Calculated properties

hcp Ru(0001) / Hf-terminated CuAl2-type Hf2Si(110) junction, bottom-to-top order, 4:1 surface-cell match, maximum strain 2.3%, 27° twist between close-packed rows of successive crystals; r²SCAN (remark: an idealized interface; the two crystals' first layers interlock); interlayer spacing (between the lower Ru and the upper Hf2Si): 0.40 Å